Calculated properties

## CsSrRuCl6 (P312, trigonal)
r²SCAN+rVV10 results
m_e* (∥ ab): 38 m0

## Zn2RhF8 (C2/m, monoclinic)
r2SCAN results
m_e* at 4° from [10−1]: 18 m0
electron effective mass at 28° from the normal to the ab plane: 23 m0
electron effective mass along the b axis: 29 m0

## Ag3CuCl4 (I-42m, tetragonal)
r²SCAN+rVV10 results
m_e* (∥ ab): 0.27 m0
c-axis electron effective mass: 0.33 m0

## Tl6Si2O7 (P-3, trigonal)
r2SCAN results
m_e* (∥ ab): 0.36 m0
c-axis electron effective mass: 0.78 m0

## Ra(PF6)2 (P1, triclinic)
r²SCAN+rVV10 results
m_e* at 8° from [110]: 0.56 m0
m_e* at 10° from [1−10]: 0.58 m0
conduction-band effective mass normal to the (001) plane: 0.86 m0

## NaVF4 (P21/c, monoclinic)
r²SCAN+U results
electron effective mass along the b axis: 5.2 m0

## Tl2FeCl4 (P21, monoclinic)
r²SCAN+U+rVV10 results
electron effective mass at 6° from the normal to the ab plane: 30 m0

## BaNi2S3 (P41212, tetragonal)
r2SCAN results
m_e* (∥ ab): 1.7 m0
c-axis electron effective mass: 0.84 m0

## trirutile-type Li2MoF6 (P42/mnm, tetragonal)
r²SCAN+U results
m_e* (∥ ab): 11 m0

## SrAg5F8 (I-4m2)
r2SCAN results
m_e* (∥ ab): 2.8 m0
c-axis electron effective mass: 14 m0

## arsenopyrite (FeAsS)
r2SCAN results
electron effective mass at 21° from the normal to the ab plane: 2.3 m0
effective mass m_n* for electrons 21° away from the a axis: 3.1 m0
electron effective mass along the b axis: 4.0 m0

## C16H14N2O4Zn (P-1, triclinic)
r²SCAN+rVV10 results
m_e* at 5° from [110]: 28 m0
m_e* at 10° from [1−10]: 44 m0